{"formula": "zinc blende mercury(II) selenide", "case": "under biaxial strain of +2.4% in the (111) plane", "xc": "PBEsol+D3(BJ)-ATM", "frequency of the lowest Γ-point optical mode (negative values denote imaginary frequencies) [cm⁻¹]": 123.9}
{"formula": "Cr2VAs2I2", "sg": "C2/m", "xc": "MACE-MPA-0 (machine-learned potential)", "frequency of the lowest Γ-point optical mode (negative values denote imaginary frequencies) [cm⁻¹]": 62.07}
{"formula": "ReMoO6", "sg": "P4mm", "xc": "PBEsol", "frequency of the lowest Γ-point optical mode (negative values denote imaginary frequencies) [cm⁻¹]": 53.49}
{"formula": "SiSn", "sg": "P63mc", "case": "+1% biaxial (0001) strain at constant perpendicular cell length", "xc": "PBE", "frequency of the lowest Γ-point optical mode (negative values denote imaginary frequencies) [cm⁻¹]": 45.77}
{"formula": "Ge2SSe", "sg": "Amm2", "xc": "LDA", "frequency of the lowest Γ-point optical mode (negative values denote imaginary frequencies) [cm⁻¹]": -127.7}
{"formula": "HKO6P2", "sg": "R32", "xc": "MACE-MPA-0 (machine-learned potential)", "frequency of the lowest Γ-point optical mode (negative values denote imaginary frequencies) [cm⁻¹]": -1230}
{"formula": "Ag-Au-Sn compound AgAuSn2", "sg": "P-3m1", "xc": "PET-OMat-S (machine-learned potential)", "frequency of the lowest Γ-point optical mode (negative values denote imaginary frequencies) [cm⁻¹]": 53.12}
{"formula": "Cu-Cd compound CuCd", "sg": "Pm-3m", "case": "under biaxial strain of +1.5% in the (001) plane", "xc": "optB88-vdW", "frequency of the lowest Γ-point optical mode (negative values denote imaginary frequencies) [cm⁻¹]": 143.5}